DFT results

TiNb2Mn3 (space group P4/mmm), (110) surface, 4.2 Å film
functional: AM05
density of electronic states g(E) within roughly 0.2 eV on either side of the Fermi level: 1.380 states/eV per atom
largest atomic spin magnetic moment: 1.599 Bohr magnetons

Al$_{6}$GaP$_{2}$As$_{5}$ (space group R3m, No. 160), neutral arsenic monovacancy (VAs) (site 1 of 5), supercell of 42 atoms
functional: r²SCANh
remark: doubtful
theoretical maximum bandgap in the neighbourhood of the Fermi energy: 0.668 eV
total spin moment per cell: 0.500 Bohr magnetons
largest atomic spin magnetic moment: 0.060 Bohr magnetons

Ga$_{2}$IrLa$_{5}$ (space group Pbam, No. 55)
functional: SevenNet-0 (machine-learned potential)
atomic volume: 29.9 Å^3/atom

stannite CuZn2InS4 (space group I-42m), Cd substituting for Zn, 6.25% Cd
functional: DD-RSH-CAM
remark: doubtful: the k-mesh, or the interpolation on it, may be too coarse
theoretical maximum bandgap in the neighbourhood of the Fermi energy: 2.673 eV
theoretical E$_{gap}$ (HOMO-LUMO): 2.673 eV

AuKC$_{2}$ (space group P4/mmm, No. 123)
functional: PBEsol
E$_{form}$: 0.25 eV per atom

TiHfMnIn$_{2}$S$_{6}$ (space group C2, No. 5)
functional: LAK
remark: doubtful: it includes the strain energy of another functional's geometry
formation energy referenced to the C2/m phases of In$_{2}$MnHf$_{2}$S$_{6}$ and In$_{2}$MnTi$_{2}$S$_{6}$: 3.500 meV per atom

lithium antimony hexafluoride(10$\bar{1}$0) (space group R$\bar{3}$, No. 148), 4.5 Å thick layer
functional: PBEsol
specific surface energy: 1.30 J m-2

CdCu$_{2}$GeSSe$_{3}$(010) (space group Cm, No. 8), 12.0 Å thick layer
functional: AM05
ionization energy: 5.11 eV

SnAuSb (space group Pbca, No. 61)
functional: r2SCAN
a: 6.717 Å
b-axis lattice constant: 6.812 Å
unit cell dimension c: 13.26 Å
crystal density: 9.578 g/cm^3
average nearest-neighbour interatomic distance: 2.743 Å
shortest nearest-neighbor distance: 2.743 Å

Zr5AgIn4 (space group P4/mmm), (110) surface, 8.8 Å film
functional: HSE06
work function φ: 3.89 eV

Ni$_{2}$CeP$_{2}$ (space group I4/mmm, No. 139), neutral cerium monovacancy (VCe), supercell of 25 atoms
functional: MS0
remark: doubtful: the average over energy may be far from the value at the Fermi level itself, and can even change the other way
density of electronic states g(E) within roughly 0.4 eV on either side of the Fermi level: 0.927 states/eV per atom

NiPt$_{2}$Fe$_{3}$(010) (space group C2/m, No. 12), 7.9 Å thick layer
functional: PBEsol
density of electronic states g(E) within roughly 0.2 eV on either side of the Fermi level: 0.756 states/eV per atom
spin polarization P close to the Fermi level: -65.12 %
largest atomic spin magnetic moment: 3.038 Bohr magnetons